Computed values

- 2H-molybdenum ditelluride in #194, Br substituting for Te (Br_{Te}), sublattice concentration 1/16: LDA (remark: doubtful: it includes the strain energy of another functional's geometry) substitution energy -0.01 eV
- NbP in I41md, neutral P vacancy, 36-atom cell: PBE mean outward shift of the defect site's first shell of neighbours 0.011 Å, largest shift of a host atom 0.051 Å
- C3 Nb4 Ta2 in #12, neutral Ta antisite on the Nb site (Ta_{Nb}) (site 1 of 2), 27-atom host supercell: PBEsol mean outward shift of the defect site's first shell of neighbours -0.006 Å, largest shift of a host atom 0.006 Å
- Mg4 S1 Se3 in #187, (11-20) facet, 8.9 Å thick film: LDA electron affinity 3.54 eV